Calculated properties

| crystal | space group | system | functional | remark | energy of formation [eV] |
|---|---|---|---|---|---|
| Zn3MgS2Se2 | #6 | neutral Mg antisite on the Zn site (site 3 of 3), 32-atom cell, from the pure elements | PBEsol+D3(BJ) | doubtful: it includes the strain energy of another functional's geometry | -1.31 |